First-principles data

According to HSE06 (relaxed in HSE06), nitrogen incorporated in place of oxygen in a low-density amorphous InGaZnO4 network (mass density 5.53 g/cm³) (first shell of the O site before the defect is introduced: Ga at 1.87 Å, In at 2.11, 2.24 and 2.42 Å) (remark: a learned potential made the glass; not checked against measurements, and a related check on crystals missed; one site in one model) has a charge-state transition level (0/-) under the CBM of 1.09 eV and a charge-state transition level (0/-) referenced to the VBM of 1.40 eV.